Computed values

## bare anatase-phase TiO₂ (101) substrate, C atom (bonded to 2 O and C) of intact adsorbed acetic acid, areal coverage of 0.86 per square nanometer
r2SCAN ΔSCF on r2SCAN+rVV10 geometries results
remark: less sure, as electrons probably drifted into a level that the hole pulls down
core-level C 1s binding energy (from the vacuum level of the adsorbate-free surface, calibrated to one measured line): 294.90 eV

## fully NH-covered TiN(111), with NH on the N sites that continue the bulk lattice, C atom (bonded to 3 F and C; C-F 1.34 to 1.37 Å, C-C 1.49 Å) of intact adsorbed hexafluoroacetylacetone (enol), areal coverage of 1.08 per square nanometer
r2SCAN ΔSCF on r2SCAN+rVV10 geometries results
remark: its lab check passed, but had no case like this; an idealized termination; a bond of the surface opens
core-level C 1s binding energy (from the Fermi level, calibrated to one measured line): 292.49 eV

## clean Cu(111), C atom (bonded to 2 H, N and C; one of 4 alike) of intact adsorbed SiH2(NEt2)2, areal coverage of 0.67 per square nanometer
r2SCAN ΔSCF on r2SCAN+rVV10 geometries results
remark: its lab check passed, but had no case like this
core-level C 1s binding energy (from the Fermi level, calibrated to one measured line): 285.90 eV

## bare Pd(111), C atom (bonded to 3 H and C) of intact adsorbed EtSH, coverage 0.95 per nm²
PBEsol ΔSCF on r2SCAN+rVV10 geometries results
remark: its lab check passed, but had no case like this
core-level C 1s binding energy (from the Fermi level, calibrated to one measured line): 284.60 eV

## Si(100)-(2×1) with every dimer capped by one OH and one H, the OH groups aligned on one side of the row, C atom (in C12H31MoN4; bonded to 3 H and C; one of 6 alike) of reacted Mo(NtBu)2(NMe2)2 (turned into C12H31MoN4 (with H from the slab, on O)), areal coverage of 0.42 per square nanometer
HSE06 ΔSCF on r2SCAN+rVV10 geometries results
remark: its lab check passed, but had no case like this; the surface is metastable, as it has a lower form; other products may be lower
core-level C 1s binding energy (from the vacuum level of the adsorbate-free surface, calibrated to one measured line): 289.69 eV

## α-cristobalite SiO₂(101) slab with single (Q3) silanols at a coverage of 4.9 nm⁻², C atom (in a molecule with no bond to the surface; bonded to 2 H and 2 C; one of 5 alike) of intact adsorbed (1,5-cyclooctadiene)(ethylcyclopentadienyl)iridium, areal coverage of 0.61 per square nanometer
HSE06 ΔSCF on r2SCAN+rVV10 geometries results
remark: its lab check passed, but had no case like this
core-level C 1s binding energy (from the vacuum level of the adsorbate-free surface, calibrated to one measured line): 290.05 eV

## clean Ir(111), C atom (bonded to H, 2 C and Ir; one of 5 alike) of intact adsorbed (1,5-cyclooctadiene)(ethylcyclopentadienyl)iridium, areal coverage of 0.63 per square nanometer
r2SCAN ΔSCF on r2SCAN+rVV10 geometries results
remark: its lab check passed, but had no case like this; partly dissociated, with a bond stretched by over 18%
core-level C 1s binding energy (from the Fermi level, calibrated to one measured line): 283.49 eV

## clean Co(0001), C atom (in C5MoO5; bonded to O and Mo, and to 3 Co of the surface) of the adsorbed product of the step Mo(CO)6 → Mo(CO)5* + CO*, areal coverage of 1.19 per square nanometer
RPBE ΔSCF on r2SCAN+rVV10 geometries results
remark: its lab check passed, but had no case like this; the product may have lower forms
core-level C 1s binding energy (from the Fermi level, calibrated to one measured line): 285.21 eV